Crystal  Symmetry  Case  Functional  Remark  Net magnetic moment [μB/atom]
Au₃V  Pm3̄m  lattice parameters set to VRh₃ values  PBEsol+SOC  -  0.8
CaF₆Mo  Fm3̄m  -  DFT-LDA  -  0.2
Ga₂MnNiZn₄  P4/mmm  -  MGGAC  not the ground state  0.5
F₂FeS₆  P1̄  opposite spins on successive (010) layers  rev-vdW-DF2  -  0.0
Co₄La₃LuSn₂  Amm2  -  DFT (PBEsol)  -  0.1
C14H10Cl4FeO2S7  P-1  at 4 GPa  rev-vdW-DF2+U  -  0.1
AlO₆RuSr₂  Fm3̄m  -  HSE12s  not the ground state  0.3
Al₂Co₃Pt₃  Pmmm  -  DFT (PBEsol)  -  0.6
MoPt₂Te₆  C2/m  -  MGGAC  -  0.3
hexagonal Nd₂O₃  -  -  r2SCAN meta-GGA  doubtful: the cell isn't fully relaxed  1.2
CaF₆Mn  C2/m  -  r2SCAN+SOC  -  0.4
Ce2FeRuSi2  P-4m2  -  mBEEF  doubtful  0.3